First-principles data

CdZn4O5 in I-4m2, O vacancy, site 4f at 0 0.5 0.06, in the growth that favours it most | r2SCAN with HSE06 band edges (remark: further charges may be stable) | formation energy ΔE_f with the Fermi level at the center of the bandgap 0.11 eV
Cl₁₅RuZr₆ in Im-3m | DFT-HSE06 | computed bandgap energy 0.1 eV
Rh₆Ti₅Zr in Cmmm | r2SCAN+SOC | μ_orb of Zr (spins ∥ a) -0.005 Bohr magnetons
Ag₃Al₄AuSr₂ in P-4m2, 197Au Mössbauer resonance | DFT-r2SCAN | quadrupole splitting ΔE_Q of Au 0.31 mm/s | electric field gradient (EFG) V_zz at gold nuclei 2.89 ×10²¹ V/m² | asymmetry parameter η of the Au EFG tensor 0.00